Computed values

Q: What does r2SCAN+rVV10 give for the (0001) facet of mercury tungsten selenide HgWSe2 (P-6m2)?
A: The γ_surf is 0.24 J m⁻².

Q: What does r2SCAN+rVV10 give for the (0001) surface of Pt3CuAg2 (P-3m1)?
A: The γ_surf is 1.57 J m⁻².

Task: estimate the r²SCAN result for the (011) facet of Al2TeO6 (Pnma).
Answer: γ_surf 1.55 J m⁻²

Q: What does r²SCAN give for the (0001) surface of AlTiO3 (R-3)?
A: The γ_surf is 1.32 J m⁻².

Task: estimate the r2SCAN+rVV10 result for the (001) facet of Ta2SnSeS4 (P-1).
Answer: γ_surf 0.20 J m⁻²

Q: What does r²SCAN give for the (130) facet of yttrium hafnium gallium nitride YHf2GaN (Cmcm)?
A: The γ_surf is 1.56 J m⁻².

Q: What does r²SCAN give for the (123) facet of Nb-Cu-Au-In compound NbCu2Au15In2 (C2/m) (remark: perhaps lowered by a distortion)?
A: The γ_surf is 0.92 J m⁻².

Task: estimate the r²SCAN result for the (101) surface of La5Nd3O12 (I212121).
Answer: γ_surf 0.99 J m⁻²

Task: estimate the r²SCAN result for the (101) surface of BaVO3Br (Pnma).
Answer: γ_surf 0.21 J m⁻²

Task: estimate the r²SCAN result for the (01-18) facet of Hf2BN (R-3m).
Answer: γ_surf 1.92 J m⁻²

Task: estimate the r2SCAN+U result for the (001) surface of Ni7Ga2O10 (P21/m).
Answer: γ_surf 1.57 J m⁻²

Q: What does r²SCAN give for the (011) facet of germanium(IV) sulfide (GeS2) (Fdd2)?
A: The γ_surf is 0.23 J m⁻².